DFT results

Within r2SCAN, La₃Pt₄Zn₇ (space group Immm, No. 71) is found to have a density of 10.21 g/cm³, an energy above competing phases of 69 meV/atom, a cohesive energy of 3.93 eV/atom and a states at Fermi level of 0.47 per eV per atom. Sb₂O₂(SO₃) (space group Aem2, No. 39) was studied in HSE06, where its calculated least direct gap equals 3.88 eV and its calculated band gap with spin-orbit coupling equals 3.77 eV. RhCu₆ (space group R-3m, No. 166) was studied in r2SCAN, where its formation energy equals 0.04 eV/atom. Within HSE06, MgAl2GeN4 (space group Pmn21) is found to have a calculated least direct gap of 4.88 eV. Within r2SCAN, Gd₃Fe₂Ni₇ (space group R-3m, No. 166) is found to have a density of 9.35 g/cm³, an energy above competing phases of -1 meV/atom, a cohesive energy of 4.78 eV/atom and a states at Fermi level of 0.62 per eV per atom. TiTa₄N₅ (space group I4/m, No. 87) was studied in r2SCAN, where its formation energy equals -1.23 eV/atom. Within r2SCAN, Zr36Ge17BiN18 (space group P-6m2) is found to have a density of 7.19 g/cm³, an energy above competing phases of 150 meV/atom, a cohesive energy of 6.25 eV/atom and a states at Fermi level of 0.38 per eV per atom. Within r²SCAN+rVV10, the (010) surface of SrCaGe (space group Pnma) is found to have a semilocal ionisation energy of 3.16 eV and a semilocal electron affinity of 2.45 eV. A (02-21)-oriented surface of NiCuSb₂ (space group P-3m1, No. 164) (spin-unpolarized) was studied in r2SCAN, where its surface energy equals 0.75 J/m2. NaBiSe₂ (space group R-3m, No. 166) was studied in r²SCANh, where its calculated band gap equals 1.89 eV. Within r²SCAN+rVV10, Mg(ClO₄)₂·2H₂O (space group C2/m, No. 12) is found to have a volume of 10.7 Å³/atom. Mg8Hg7Zn16GeS32 (space group P-42m) was studied in r²SCANh, where its magnetic moment equals 0.00 μB/atom.